Simulation summary

We ran HSE06+SOC on the AlSb$_{0.125}$As$_{0.875}$–Al$_{0.5}$In$_{0.5}$As heterointerface on a (001) InP substrate and found that its band offset CBM(second layer) − CBM(first layer) is -0.151 eV, its band offset VBM(first layer) − VBM(second layer) is 0.044 eV, its calculated bandgap of the first layer is 1.537 eV and its calculated bandgap of the second layer is 1.429 eV.